Simulation summary

| Compound | Case | Theory | Remark | Energy change from the stoichiometric interface (relative to F2 at 0 K, uncorrected) [eV per F added] |
|---|---|---|---|---|
| a shorted capacitor of polar (Pca21) ZrO2 (001) between Mo(110) electrodes | 8 cation planes thick, bcc Mo strained to fit the film, abrupt single-domain model, polarization counted from cubic fluorite, with 1/2 F added for each outermost cation at its top interface, polarized away from the top interface | PBEsol on r²SCAN+rVV10 geometries | not checked against measurements; includes any change in the interface's reconstruction | -3.73 |